According to r2SCAN+rVV10//rev-vdW-DF2, the elementary step SiCl3N(C(CH3)(NCH3))(CH3)* → SiCl3* + Me-amd* on the silicon-terminated (111) surface of CoSi2 (Me-amd: N,N'-dimethylacetamidinate) (remark: the same calculation in rev-vdW-DF2 missed its lab check; a lower, chelated state may have been missed; only an estimate, as no saddle converged) has an energy barrier for the surface reaction from the adsorbed initial state of 0.98 eV. According to optB88-vdW//rev-vdW-DF2, the bond scission of adsorbed CHNH that gives CNH* and H* on molybdenum (321) (remark: the same calculation in rev-vdW-DF2 missed its lab check) has an energy barrier for the surface reaction from the adsorbed initial state of 0.59 eV. At the optB88-vdW//rev-vdW-DF2 level, the splitting of surface-bound SiN into adsorbed nitrogen and silicon atoms on Si-terminated tetragonal MoSi2(112) (remark: the same calculation in rev-vdW-DF2 missed its lab check; the surface itself rearranges; the saddle has no imaginary mode on a rigid slab) shows an energy barrier for the surface reaction from the adsorbed initial state of 0.63 eV. At the optB88-vdW//rev-vdW-DF2 level, the dissociation of cyclo[CH2CH2CH2CH2CH2CH2CHCH]* into cyclo[CH2CH2CH2CHCH2CH2CHCH]* and H* on the Si-terminated IrSi(011) surface (axes b < a < c) (remark: the same calculation in rev-vdW-DF2 missed its lab check) shows an energy barrier for the surface reaction from the adsorbed initial state of 1.88 eV and an apparent activation energy relative to the gas-phase reactant of 0.48 eV.